First-principles data

1. Zr6ZnSn in Pm-3: r2SCAN electrons per atom (filled shells, Zr 4d) 3.2, band centre from the Fermi level (filled shells, Zr 4d) -1.49 eV, electrons per atom (filled shells, Zn 3d) 9.9, band centre from the Fermi level (filled shells, Zn 3d) -6.98 eV, electrons per atom (filled shells, Sn 5s) 1.3, band centre from the Fermi level (filled shells, Sn 5s) -8.33 eV
2. GaCa2GeAs in #11: r2SCAN+rVV10 electrons per atom (filled shells, Ga 4s) 1.1, band centre from the Fermi level (filled shells, Ga 4s) -7.27 eV, electrons per atom (filled shells, Ga 4p) 2.2, electrons per atom (filled shells, Ge 4s) 1.5, band centre from the Fermi level (filled shells, Ge 4s) -8.22 eV, electrons per atom (filled shells, Ge 4p) 3.5
3. Mo2SrBa3O9 in #164: r2SCAN+U electrons per atom (filled shells, Ba 5p) 5.9, band centre from the valence band top (filled shells, Ba 5p) -12.63 eV, electrons per atom (filled shells, Mo 4d) 3.5, band centre from the valence band top (filled shells, Mo 4d) -4.97 eV, electrons per atom (filled shells, O 2p) 5.0, band centre from the valence band top (filled shells, O 2p) -3.61 eV
4. Ga2InAs3 in #9: r2SCAN+rVV10 electrons per atom (filled shells, In 5s) 1.0, band centre from the valence band top (filled shells, In 5s) -5.90 eV, electrons per atom (filled shells, In 5p) 1.7, electrons per atom (filled shells, Ga 4s) 1.1, band centre from the valence band top (filled shells, Ga 4s) -7.03 eV, electrons per atom (filled shells, Ga 4p) 1.8
5. CeLiF5 in #88: r2SCAN electrons per atom (filled shells, Ce 5d) 1.1, band centre from the valence band top (filled shells, Ce 5d) -2.34 eV, electrons per atom (filled shells, Ce 4f) 0.7, band centre from the valence band top (filled shells, Ce 4f) -1.21 eV, electrons per atom (filled shells, F 2p) 5.5, band centre from the valence band top (filled shells, F 2p) -1.19 eV
6. Zr5Ir2 in C2/c: r2SCAN electrons per atom (filled shells, Zr 4d) 3.0, band centre from the Fermi level (filled shells, Zr 4d) -2.12 eV, electrons per atom (filled shells, Ir 5d) 7.9, band centre from the Fermi level (filled shells, Ir 5d) -3.55 eV
7. GaPd6Fe2 in #12: r2SCAN electrons per atom (filled shells, Ga 4p) 2.1, band centre from the Fermi level (filled shells, Ga 4p) -3.63 eV
8. UY2K2Te6 in #12: r2SCAN+rVV10 electrons per atom (filled shells, K 3p) 6.0, band centre from the valence band top (filled shells, K 3p) -13.86 eV, electrons per atom (filled shells, Y 4d) 1.8, electrons per atom (filled shells, U 6d) 2.4, electrons per atom (filled shells, U 5f) 2.9, band centre from the valence band top (filled shells, U 5f) -0.48 eV